- orthorhombic Sn2SbVO6 (space group Pmm2, orthorhombic): DFT (LDA) (remark: doubtful: it includes the strain energy of another functional's geometry) ΔE_f -1.72 eV per atom
- trigonal RePdTe4 (space group P-3m1, trigonal): DFT (LDA) (remark: doubtful: it includes the strain energy of another functional's geometry) ΔE_f 0.03 eV per atom
- tetragonal NbAlPb2O6 (space group P4/mmm, tetragonal): DFT-PBE ΔE_f -2.15 eV per atom
- Si2SnGe (space group P-4m2): DFT-r2SCAN ΔE_f 0.12 eV per atom
- hexagonal Ti2Pb2P3Cl3 (space group P-6m2, hexagonal): vdW-DF-C09 (remark: doubtful: it includes the strain energy of another functional's geometry) ΔE_f -0.86 eV per atom
- cubic ZnMg3O4 (space group Pm-3m, cubic): PBEsol+D3(BJ) (remark: doubtful: it includes the strain energy of another functional's geometry) ΔE_f -2.50 eV per atom
- tetragonal Ti2LaKO6 (space group I-42m, tetragonal): DFT-PBEsol ΔE_f -3.14 eV per atom
- trigonal Al4TeSe2S (space group P3m1, trigonal): PBE+D3(BJ) ΔE_f -0.59 eV per atom
- InAl7N8 (space group Cm): MACE-MPA-0 (machine-learned potential) ΔE_f -1.25 eV per atom
- orthorhombic NbZr5 (space group Pmmm, orthorhombic): DFT (LDA) ΔE_f 0.10 eV per atom
- In5PSb4 (space group R3m): DFT-PBEsol (remark: doubtful: it includes the strain energy of another functional's geometry) ΔE_f -0.06 eV per atom
- orthorhombic V4Ti4CN7 (space group Amm2, orthorhombic): DFT-PBE (remark: doubtful: it includes the strain energy of another functional's geometry) ΔE_f -1.49 eV per atom
- orthorhombic VTi2NbSi4 (space group Pmm2, orthorhombic): BLYP (remark: doubtful: it includes the strain energy of another functional's geometry) ΔE_f -0.13 eV per atom
- monoclinic Zr3NbSi2Ge2 (space group Pm, monoclinic): vdW-DF-cx (remark: doubtful: it includes the strain energy of another functional's geometry) ΔE_f -0.79 eV per atom
- B2NSb (space group P3m1): rev-vdW-DF2 ΔE_f 0.74 eV per atom
- tetragonal Pt4Eu3Ge16 (space group I4/mmm, tetragonal): PBE+U ΔE_f -0.39 eV per atom
- hexagonal AlSc3 (space group P63/mmc, hexagonal): DFT-PBE ΔE_f -0.27 eV per atom
- monoclinic NiPd2TiSi4 (space group Pm, monoclinic): DFT-r2SCAN (remark: doubtful: it includes the strain energy of another functional's geometry) ΔE_f -0.42 eV per atom
- cubic WO3 (space group Im-3, cubic): LAK (remark: doubtful: it includes the strain energy of another functional's geometry) ΔE_f -2.33 eV per atom [expt.: WO3 (monoclinic, P21/c): formation enthalpy -842.7 kJ/mol (298 K)]
- orthorhombic NbScPb2O6 (space group Pmm2, orthorhombic): rev-vdW-DF2 ΔE_f -2.50 eV per atom
- In3GaAl2Sb6 (space group P-4m2): DFT-PBE (remark: doubtful: it includes the strain energy of another functional's geometry) ΔE_f -0.12 eV per atom
- tetragonal CoFeLa2Si2 (space group P-4m2, tetragonal): PET-OMat-S (machine-learned potential) ΔE_f -0.63 eV per atom
- spinel Al2CdSe4: WC (remark: doubtful: it includes the strain energy of another functional's geometry) ΔE_f -0.83 eV per atom
- monoclinic VInN2Cl2 (space group Cm, monoclinic): PBE+rVV10L (remark: doubtful: it includes the strain energy of another functional's geometry) ΔE_f -0.61 eV per atom
- orthorhombic Ti2ZrN3 (space group Cmcm, orthorhombic): PET-OMat-S (machine-learned potential) ΔE_f -1.74 eV per atom
- tetragonal GeSnO4 (space group P-4m2, tetragonal): DFT-PBEsol ΔE_f -1.51 eV per atom
- orthorhombic CoZrSi2 (space group Pmn21, orthorhombic): r2SCAN+rVV10 (remark: doubtful: it includes the strain energy of another functional's geometry) ΔE_f -0.63 eV per atom
- trigonal In3B5N8 (space group P3m1, trigonal): DFT-r2SCAN (remark: doubtful: it includes the strain energy of another functional's geometry) ΔE_f 0.15 eV per atom
- Pd3Rh (space group Pm-3m): SevenNet-l3i5 (machine-learned potential) ΔE_f 0.08 eV per atom
- orthorhombic FeMoB2 (space group Pmc21, orthorhombic): DFT-PBE (remark: doubtful: it includes the strain energy of another functional's geometry) ΔE_f -0.40 eV per atom
- HfReSi (space group P-62m): DFT-r2SCAN ΔE_f -0.84 eV per atom
- La2ScAlO6 (space group P4/mmm): DFT-r2SCAN (remark: doubtful: it includes the strain energy of another functional's geometry) ΔE_f -3.66 eV per atom